First-principles data

At the r²SCAN+rVV10 level, LaIn5I8 in I-4 shows a calculated band gap of 2.08 eV. According to r2SCAN, NaPd3TlPb4 in #191 has a calculated band gap of 0.00 eV. According to HSE06, ScGa3O3N2 in #194 has a calculated band gap of 3.85 eV. At the r2SCAN level, NaCuIn2Te4 in I-4 shows a calculated band gap of 0.73 eV. At the r2SCAN level, CuZnSe2 in P3m1 shows a calculated band gap of 0.00 eV. At the HSE06 level, CsAgIn2Te4 in #15 shows a calculated band gap of 1.59 eV. According to HSE06, DySi3O in P21/m (remark: 4f levels left out) has a calculated band gap of 1.31 eV. At the HSEsol level, BaYTiN3 in #15 shows a calculated band gap of 2.28 eV. According to HSE06, PdBr2 in R-3 has a calculated band gap of 2.37 eV. According to HSE06, K2SiC in #227 has a calculated band gap of 2.43 eV. According to DD-RSH-CAM with spin-orbit coupling, ZnBe2O3 in Cmc21 has a calculated band gap of 7.62 eV. According to r²SCAN+U, AlMoO3 in P-6m2 has a calculated band gap of 3.74 eV. According to DD-r²SCANH with spin-orbit coupling, LiZn14Pd4AlO20 in #111 has a calculated band gap of 2.56 eV. At the DD-r²SCANH with spin-orbit coupling level, Be2GeS4 in Pmn21 shows a calculated band gap of 3.65 eV. According to HSE06, Li2AlNb2VO10 in I4/m has a calculated band gap of 3.24 eV. At the HSE06 level, PbRe2O8 in #147 shows a calculated band gap of 4.89 eV.